First-principles data

As4Cd (space group P21/c, No. 14) by DFT-r2SCAN → net moment 0.00 μB/atom